We ran r2SCAN ΔSCF on r2SCAN+rVV10 geometries on a C atom (bonded to 2 H, C and N; one of 3 alike) of intact adsorbed NEt3 on SiO2 (amorphous, dried, strained and exposed Si, free OH: 1.4/nm²) (surface concentration Γ = 0.69 nm⁻²) (remark: not checked against measurements; one small patch, and a learned potential made the glass; the surface is metastable, as it has a lower form) and found that its core-level C 1s binding-energy shift (relative to C bonded to 2 H, N and C in gaseous NEt3) is 1.03 eV, its initial-state part of the C 1s shift (relative to C bonded to 2 H, N and C in gaseous NEt3) is 1.80 eV and its final-state (screening) part of the C 1s shift (relative to C bonded to 2 H, N and C in gaseous NEt3) is -0.77 eV.